compound	case	method	remark	¹⁷O NMR quadrupolar coupling parameter C_Q [MHz]
a-InGaZnO4 (cooling rate 3 K/ps)	O atom (bonded to 1 In and 2 Ga; 3.32 Å from the defect) at interstitial H (charge -1; as a hydroxyl; nearest metals Ga at 2.4 Å, Ga at 2.5 Å, Zn at 2.5 Å, Ga at 2.8 Å and In at 2.8 Å)	HSE06 on r2SCAN geometries	such values missed their lab check; a learned potential made the glass; the structure isn't a minimum in HSE06; metals trap two of the electrons, and in HSE06 such forms are almost never as stable as charge +1; includes a lasting rearrangement of the glass	5.31
amorphous In-Ga-Zn-O (In:Ga:Zn = 1:3:2)	O atom (bonded to 1 In and 2 Ga at 1.84 to 2.35 Å), non-defective cell, melt-quench realization 7	r2SCAN with semicore states	such values missed their lab check; a learned potential made the glass	5.98